First-principles data

Sc2AlSi2 in P4/mbm; DFT (PBE); volumetric mass density 3.29 g cm⁻³; E_compound − E_competing phases -22 meV atom⁻¹; energy of cohesion 4.87 eV atom⁻¹; DOS at the Fermi level 0.33 per eV per atom